Calculations on Ge substituting for Cd (Ge$_{\mathrm{Cd}}$) in zinc blende CdTe (charge 0, atom: Te with 3 Cd at 2.84 Å and 1 Ge at 2.89 Å, 2.9 Å from the defect) with r2SCAN ΔSCF (remark: such values missed their lab check, which had only other elements) yield a Te 3d core-electron binding energy shift (ΔCEBE) relative to the pristine lattice of -0.11 eV, a Te 3d BE shift due to initial-state effects, relative to the perfect lattice of 0.04 eV and a final-state contribution to the Te 3d core-level shift relative to the perfect crystal of -0.15 eV.